Calculated properties

| compound | space group | method | mean bond length between the B site and its 6 nearest neighbours [Å] |
|---|---|---|---|
| ordered Ga₀.₅In₀.₅BN₂ | P2/m, #10 | DFT (PBEsol) | 2.492 |